H₃O⁺-mediated Si–O bond hydrolysis in Si(OSiH₃)(OH)₂–OSiH₃ (SiO₂ cluster model) in aqueous solution, associative pathway, 3 additional explicit waters, etchant concentration 1 mol/L by LC-ωPBE-D3(BJ)/SMD//B3LYP-D4 (remark: this method missed its lab check; probably too high, as the hydronium must stay beside the bond) => Gibbs energy barrier at 25 °C (largest rise from the reactants or any minimum reached first) 86.7 kJ/mol, log10 of the Eyring rate per bond in s⁻¹ (25 °C, 1 mol/L of etchant) -2.4
V_O with H and F added, near the amorphous HfO₂/amorphous In₃GaZn₂O₈ interface, z = 0.5 Å into amorphous In₃GaZn₂O₈, with z = 0 at interface 1 by HISS (remark: one site in one model; not checked against measurements) => binding energy (positive if bound) relative to a free H atom and a free F atom (charge 0 before and after) 7.27 eV, binding energy (positive if bound) relative to a free H atom and a free F atom (Fermi level at the CBM of amorphous In3GaZn2O8) 7.27 eV
the gas-phase dissociation NFCl2⁻ (in loosely held pieces) → NFCl + Cl⁻ by ωB97M-V//ωB97X-D3(BJ) (remark: not checked against measurements) => dissociation energy at 0 K 0.21 eV
zinc-blende ZnS(110), with one H2S for each top Zn, a third of them split into SH and H, etch step *Zn + *SH + HBr(g) → *Zn-Br + H2S(g) (HBr turning SH into H2S), A = 1.22 nm² per surface cell by r2SCAN+rVV10 (remark: not checked against measurements; includes a rearrangement after desorption; the product is barely a minimum; the reference surface relaxed to a lower form) => desorption energy of the gaseous product -0.44 eV
polar orthorhombic (space group No. 29) HfO₂ with Sc on 6.25% of cation sites, compensating V_O on 1.56% and uncompensated V_O on 1.56% of O sites, zero external stress, single Hf₃₀Sc₂O₆₂ SQS cell, concerted ferroelectric switching by O migration across the cation layers via Pbcm by r2SCAN meta-GGA (remark: the same calculation in r2SCAN+rVV10 missed its lab check; real films switch at far lower fields) => intrinsic coercive field from the path's steepest slope (forward) 19.4 MV/cm, intrinsic coercive field from the path's steepest slope (backward) 18.1 MV/cm
one Al atom on free-standing monolayer 1T-SnS2 with two S vacancies, one in each face and as close as they can be by RPBE on r2SCAN+rVV10 geometries (remark: not checked against measurements) => barrier to pass through the sheet from its deepest site 1.73 eV
amorphous InGaZnO₄, Zn atom (neighbours O at 1.95, 1.98 and 2.02 Å; nearest metal Ga at 2.79 Å; 3.61 Å from the defect) at an O vacancy (charge +1; the missing O was bonded to 2 Ga and 1 Zn; nearest metals Ga at 2.3 Å, Zn at 2.7 Å, Ga at 3.2 Å, Ga at 3.3 Å and Zn at 3.5 Å) by r2SCAN meta-GGA (remark: not checked against measurements; a learned potential made the glass; the isotropic part lacks core polarization; this form is never the stable one in HSE06) => isotropic ⁶⁷Zn hyperfine coupling 201 MHz, principal ⁶⁷Zn hyperfine value (smallest in size) 190 MHz, principal ⁶⁷Zn hyperfine value (middle in size) 195 MHz, principal ⁶⁷Zn hyperfine value (largest in size) 219 MHz
gas-phase SiH₄ activation by Ir(acac)(CO)₂ via oxidative addition to form IrH(SiH₃)(acac)(CO)₂, acac: acetylacetonate by ωB97M-V//ωB97X-D3(BJ) (remark: this method missed its lab check on activation energies) => activation enthalpy at 298 K (from separated reactants, singlet path) 57.3 kJ/mol
bare (100) face of W, one impact of a neutral 8 eV He atom, incident along the normal, on a line that passes 1.19 Å from W at the top and 1.11 Å from W 1.5 Å below the top, slab at 0 K, at the moment of the greatest force on the projectile by r2SCAN meta-GGA (remark: not checked against measurements; one trajectory, not a mean) => potential energy (relative to the slab at rest and the projectile far away) 4.01 eV
Si(100)-(2×1), with one H on each dimer atom, dichlorobis(cyclopentadienyl)hafnium adsorbed, 1.18 nm² cell, gas at 10 Pa by transition-state theory on ωB97M-V//r2SCAN+rVV10 (remark: not checked against measurements) => log10 of the equilibrium fractional coverage by the intact molecule, ignoring reactions (250 °C) -7.4
dissociative ionization of gaseous Rh(C₂H₄) to Rh + C₂H₄⁺ + 2 e⁻ by electron impact by ωB97M-V//ωB97X-D3(BJ) (remark: not checked against measurements; a ground state's spin is unsure; an atom's spin-orbit lowering may be too small) => thermochemical threshold energy at 0 K 12.06 eV
wurtzite beryllium oxide, Cl at the O position, q = +1 by r2SCAN + T-matrix (remark: not checked against measurements; the defect's scattering is probably a little low; a weak resonance can come from the cell's size) => resonant phonon-scattering frequency 7.6 THz
HfO2/SiO2 on Si(001) (model 2), Si atom (bonded to 4 O at 1.60 to 1.63 Å; 1.7 Å into the amorphous SiO2 from the Si/SiO2 interface at the channel's lower face) in a stack by PBEsol ΔSCF on HSE06 geometries (remark: atoms' shifts narrowly missed their lab check; one small model of the interface; the frozen core made Si's shifts 12% too large in test molecules; includes this model's interface dipole) => core-level Si 2p binding-energy shift (relative to the mean line inside the Si) 3.20 eV, initial-state part of the Si 2p shift (relative to the mean line inside the Si) 1.29 eV, final-state (screening) part of the Si 2p shift (relative to the mean line inside the Si) 1.91 eV
Mo(110)-(2×1) with 0.5 ML of O in threefold hollow sites, F atom (in F3Si; bonded to Si; one of 3 alike) of reacted SiF4 (split into F3Si (on O) and F (on Mo)), at a coverage of 0.89/nm² by PBEsol ΔSCF on r2SCAN+rVV10 geometries (remark: not checked against measurements; other products may be lower) => core-level F 1s binding-energy shift (relative to F bonded to Si in gaseous SiF4, after adding the adsorbate-free surface's work function) -2.25 eV
TeEt2 adsorbed on bare Cu(111), non-dissociative adsorption, θ = 1.14 nm⁻² by vdW-DF2 => shortest bond from adsorbate Te to surface Cu 2.74 Å
amorphous ternary oxide containing indium and zinc in a mole ratio of 1 to 2, O atom (bonded to 2 In and 2 Zn; 2.98 Å from the defect) at interstitial H (charge +1; as a hydroxyl; nearest metals Zn at 2.4 Å, Zn at 2.6 Å, Zn at 2.6 Å, In at 2.7 Å and In at 2.8 Å) by r2SCAN meta-GGA (remark: such values missed their lab check; a learned potential made the glass) => quadrupole coupling C_Q of ¹⁷O 3.48 MHz, field-gradient asymmetry η 0.71
an extra Ga atom in amorphous Ta36Si14N50, relaxed from the largest voids, mean over sites by r2SCAN meta-GGA (remark: a learned potential made the glass) => Bader charge of Ga (at the easiest hop's saddle) 1.07 e, Bader volume of Ga (at the easiest hop's saddle) 11.5 Å³, magnetic moment of Ga (at the easiest hop's saddle) 0.0 μB, distance from Ga to its nearest atom (at the easiest hop's saddle) 1.88 Å
interstitial O in amorphous Ga-Zn oxide (Ga:Zn = 1:1), at a site where it rests at charge 0 as a peroxide ion, with O bonded to Ga at 1.98 Å, Zn at 2.15 Å, and O bonded to Ga at 1.92 Å, Zn at 1.98 Å, Zn at 2.15 Å, Fermi level at the conduction band minimum, against ½O2 by HSE06 (relaxed in HSE06) (remark: a learned potential made the glass; not checked against measurements, and a related check on crystals missed; one site in one model) => formation energy (charge 0) 1.09 eV, formation energy (charge -1) 0.11 eV, formation energy (charge -2) -1.56 eV
hydroxylated monoclinic HfO₂(1̄11) with terminal and bridging OH densities of 2.3 and 2.3 nm⁻² respectively, band of the antisymmetric Hf-O stretch of O bonded to two Hf (mixed with the skeletal bend at Hf bonded to seven O; one mode per cell) at the reacting site before the step (O)2HfCl2* + H2O → (O)2HfCl(OH)* + HCl (earlier: HfCl4 binds at O-H and loses Cl as HCl, then the grafted group loses Cl as HCl to another O-H), A_cell = 1.3 nm² by rev-vdW-DF2 (remark: such values missed their lab check in r2SCAN+rVV10) => harmonic wavenumber 746 cm-1
bare Ru(0001) slab, reaction [C2H3O2]* + Hf(MeCp)2Me(OMe) → Me* + [C2H3O2]Hf(MeCp)2(OMe)* (Hf(MeCp)2Me(OMe) = methoxo(methyl)bis(methylcyclopentadienyl)hafnium) at a full inhibitor layer of acetic acid (bound by AcOH → C2H3O2* + ½ H2; 7.6 per nm²), less one molecule per cell,, slab cell with a surface area of 1.57 nm² by rev-vdW-DF2//r2SCAN+rVV10 (remark: not checked against measurements; a higher saddle may lie on the way; an unconfirmed saddle) => transition-state energy (relative to the separated reactants) 2.12 eV, activation barrier (from the adsorbed state) 2.63 eV
a-TiO₂ (4.1 OH/nm²), reaction [C5H5N]H* + Hf(NMe2)4 → [C5H5N]Hf(NMe2)3* + HNMe2 (Hf(NMe2)4 = tetrakis(dimethylamido)hafnium) at a full inhibitor layer of pyridine (bound by pyridine + H* → C5H6N*; 1.4 per nm²), 10 Pa gas pressure, 1.46 nm² cell by transition-state theory on HSE06-D3(BJ)//r2SCAN+rVV10 (remark: not checked against measurements; a lower path may exist; from a constrained structure, not a true saddle; one patch of a glass that a learned potential made; the reference layer relaxed to a lower form; the top may be a constrained point on the way into the layer; with estimated vibrations) => log10 of the rate constant of the reaction from the adsorbed state in s⁻¹ (250 °C) 4.4
MgO (Fm-3m), Zr on Mg's site, charge +2, no free-carrier scattering, 1e20 defects/cm³ by PBEsol (partly with r2SCAN force constants) + T-matrix and Boltzmann transport (remark: the same calculation in r2SCAN missed its lab check on dopants that give free carriers) => mean phonon-defect scattering rate from the mass change alone (2 THz) 1.1 ns⁻¹, mean phonon-defect scattering rate from the mass change alone (3 THz) 10 ns⁻¹, mean phonon-defect scattering rate from the mass change alone (4 THz) 110 ns⁻¹, mean phonon-defect scattering rate from the mass change alone (6 THz) 95 ns⁻¹, mean phonon-defect scattering rate from the mass change alone (8 THz) 28 ns⁻¹, mean phonon-defect scattering rate from the mass change alone (12 THz) 19 ns⁻¹
RhH(PF₃)₃ dissociation into RhH(PF₃)₂ and PF₃ on the Si-terminated (011) surface of MnP-type RhSi (lattice axes b < a < c) by optB88-vdW//rev-vdW-DF2 (remark: this method puts whole depositions too far uphill) => reaction energy (each species adsorbed separately) -0.58 eV
NiAl (Pm-3m), Ge on Ni's site by RPBE on r2SCAN geometries (remark: not checked against measurements) => solution energy (against bulk Ge and bulk Ni) 2.31 eV
Al/GaN(101̄0) (single adatom, bare surface), not reacted with the substrate by HSE06+D3(BJ)//r2SCAN+rVV10 (remark: the same calculation in r2SCAN+rVV10 missed its lab check) => binding energy against the free atom (positive if bound) 3.04 eV
amorphous TiO₂ with one added Co atom, +2 charge state, average over supercells by r2SCAN meta-GGA (remark: a learned potential made the glass) => Bader charge of Co (at the start of migration) 1.42 e, net spin moment (at the start of migration) 3 μB, distance from Co to its nearest atom (at the start of migration) 1.98 Å, strain energy of the glass (at the start of migration) 1.54 eV
Ge-doped m-ZrO₂ (space group P21/c), 3.12 cat.% Ge, with uncompensated O vacancies at 1.56% of O sites, no applied stress, one SQS realization with cell contents Zr₃₁GeO₆₃ by r2SCAN+rVV10 (remark: not checked against measurements) => mean static permittivity (at fixed strain) 19.7, mean optical permittivity 4.93, lowest principal static permittivity (at fixed strain) 16.4, middle principal static permittivity (at fixed strain) 20.7, highest principal static permittivity (at fixed strain) 22.1
pair of neutral He and Mo atoms in vacuum, lowest-lying state found, unrestricted orbitals by scalar-relativistic r2SCAN => expectation value of S² (1.3 Å apart) 6.00, expectation value of S² (1.4 Å apart) 12, expectation value of S² (1.5 Å apart) 12, expectation value of S² (1.6 Å apart) 12, expectation value of S² (1.8 Å apart) 12, expectation value of S² (2 Å apart) 12
elementary step H₂* → 2H* on Ir(111) in the presence of 2.9 CH₂CHCH₂* per nm², lateral cell area: 1.03 nm² by optB88-vdW//rev-vdW-DF2 (remark: not checked against measurements) => reaction energy (each species adsorbed separately) -0.84 eV
amorphous Si₃N₄ with 4.3 × 10¹⁴ F/cm² and 4.3 × 10¹⁴ NH/cm², etch step (*N)SiF3 + H2O(g) → *NH + SiF3(OH)(g) (H2O breaking the last Si-N back bond; once the site has reacted with 2 HF), reacting Si initially has nearest neighbors F at 1.57, 1.57 and 1.58 Å and N at 1.68 Å and loses its bond to the one at 1.68 Å, 1.16 nm² cell by r2SCAN+rVV10 (remark: its edge-sharing tetrahedra may be unusually reactive; one patch of a glass that a learned potential made; one site of one small amorphous model; the reference surface relaxed to a lower form; the surface is metastable, as it has a lower form) => length of the new N-H bond in the product 1.01 Å
gaseous MoCl3(NEt2), name: trichloro(diethylamido)molybdenum by B2GP-PLYP-D3(BJ)//ωB97X-D3(BJ) (remark: the singlet is spin-contaminated, so the true gap is probably about twice this) => electronic energy of the singlet relative to the triplet 0.30 eV
amorphous SiBCN network in which 8% of the atoms are hydrogen (simulation cell Si₂₈B₂₄N₅₄C₈H₁₀), reaction Si-N + H2 → Si-H + H-N of one molecule with one Si-N bond, one 1.86 Å bond picked for low TS energy and forming Si–N–Si angles of 107° and 119°, with 3 N and 1 C on the attacked Si and 3 Si on the leaving N by r2SCAN+rVV10 (remark: not checked against measurements; the glass is a bond-switching model; this glass's gap and easiest reactions may be those of defects) => energy of the molecule beside the bond before it reacts (relative to the free gas and the empty glass) 0.00 eV